Simulation summary

wurtzite Al$_{0.75}$Sc$_{0.25}$N containing 16.7 at.% yttrium relative to total cations, (0001) film at -3% biaxial strain, one quasi-random Al28Sc12Y8N48 cell, lowest unconstrained path found for polarization reversal in 48 formula units by r2SCAN+rVV10 => V‡ per cation site 24.54 Å3, ratio of lattice constants c/a at the transition state 1.650, calculated band gap E$_{g}$ (at the transition state) 3.19 eV
Zn-substituted wurtzite GaN, 18.8% on cation sites, with 6.25% of N sites vacant to compensate, stress-free, one quasi-random Ga39Zn9N45 cell by r2SCAN+rVV10 => V per cation 23.26 Å3, c/a axial ratio 1.625, average internal cell parameter u, in units of c 0.3788
wurtzite Al$_{0.67}$Sc$_{0.33}$N containing 12.5 at.% yttrium relative to total cations, stress-free, one quasi-random Al26Sc16Y6N48 cell, lowest unconstrained path found for polarization reversal in 48 formula units by r2SCAN+rVV10 => V‡ per cation site 24.59 Å3, ratio of lattice constants c/a at the transition state 1.437, calculated band gap E$_{g}$ (at the transition state) 2.46 eV
polar orthorhombic (Pca21) HfO2 with Sn on 3.12% of the cation sites and uncompensated vacancies on 1.56% of the O sites, stress-free, one quasi-random Hf31SnO63 cell, lowest unconstrained path found for polarization reversal in 32 formula units by r2SCAN+rVV10 (remark: the saddle is unconfirmed) => V‡ per cation site 32.86 Å3, calculated band gap E$_{g}$ (at the transition state) 3.19 eV
Ge-alloyed polar Pca2₁ ZrO$_{2}$ with Ge on 6.25% of cation sites, clamped to the polar phase's (001) plane at -3% biaxial strain, in its own lowest orientation, one quasi-random Zr30Ge2O64 cell by r2SCAN+rVV10 => V per cation 33.55 Å3, mean of the two in-plane normal stresses (positive in tension) -3.1 GPa
polar orthorhombic (Pca21) Hf0.5Zr0.5O2 with uncompensated vacancies on 1.56% of the O sites, stress-free, one quasi-random Hf16Zr16O63 cell, uniform polarization reversal through the tetragonal structure by r2SCAN+rVV10 => V‡ per cation site 33.50 Å3, calculated band gap E$_{g}$ (at the transition state) 1.65 eV
charge-compensated Gd/Ga co-doped polar orthorhombic ZrO$_{2}$ (Pca2_1) with Gd on 3.12% and Ga on 3.12% of cation sites and vacancies on 1.56% of O sites, stress-free, one quasi-random Zr30GdGaO63 cell by r2SCAN+rVV10 => V per cation 34.03 Å3, d$_{polar}$, anion average, referenced to fluorite sites 0.258 Å
vacancy-compensated Y-doped Pca2₁ Hf$_{0.5}$Zr$_{0.5}$O$_{2}$, Y on 6.25% of cation sites and vacancies on 1.56% of O sites, (111) film at +2% biaxial strain, one quasi-random Hf15Zr15Y2O63 cell, uniform polarization reversal with oxygen crossing the cation planes, through Pbcm by r2SCAN+rVV10 => V‡ per cation site 34.09 Å3, calculated band gap E$_{g}$ (at the transition state) 3.93 eV
monoclinic Hf$_{0.5}$Zr$_{0.5}$O$_{2}$, space group P21/c, clamped to the polar phase's (101) plane at -2% biaxial strain, in its own lowest orientation, one quasi-random Hf16Zr16O64 cell by r2SCAN+rVV10 (remark: the monoclinic phase is strongly distorted) => V per cation 34.93 Å3, mean of the two in-plane normal stresses (positive in tension) -1.1 GPa
zincblende Al$_{0.67}$Sc$_{0.33}$N with 8.33% Y cation substitution, stress-free, one quasi-random Al28Sc16Y4N48 cell by r2SCAN+rVV10 => V per cation 24.36 Å3
wurtzite Ga$_{0.75}$Sc$_{0.25}$N containing 2.08 at.% indium relative to total cations, stress-free, one quasi-random Ga35Sc12InN48 cell, lowest unconstrained path found for polarization reversal in 48 formula units by r2SCAN+rVV10 => V‡ per cation site 24.51 Å3, ratio of lattice constants c/a at the transition state 1.578, calculated band gap E$_{g}$ (at the transition state) 2.42 eV
vacancy-compensated Sc-doped Pca2₁ Hf$_{0.5}$Zr$_{0.5}$O$_{2}$, Sc on 6.25% of cation sites and vacancies on 1.56% of O sites, (111) film at +2% biaxial strain, one quasi-random Hf15Zr15Sc2O63 cell by r2SCAN+rVV10 => V per cation 34.25 Å3, d$_{polar}$, anion average, referenced to fluorite sites 0.249 Å, mean of the two in-plane normal stresses (positive in tension) 6.3 GPa
wurtzite AlN containing 12.5 at.% boron relative to total cations, stress-free, one quasi-random Al42B6N48 cell by r2SCAN+rVV10 => V per cation 19.51 Å3, c/a axial ratio 1.605, average internal cell parameter u, in units of c 0.3811
vacancy-compensated In-doped Pca2₁ HfO$_{2}$, In on 6.25% of cation sites and vacancies on 1.56% of O sites, (111) film at +2% biaxial strain, one quasi-random Hf30In2O63 cell by r2SCAN+rVV10 => V per cation 34.05 Å3, d$_{polar}$, anion average, referenced to fluorite sites 0.249 Å, mean of the two in-plane normal stresses (positive in tension) 6.7 GPa